LDA on PBEsol geometries gives Rh randomly substituted for Ti in orthorhombic titanium disilicide (TiSi2) (Fddd) (36% of Ti sites, equivalent to 11.9 per 100 total lattice sites) a N(EF) of 0.36 states/(eV atom).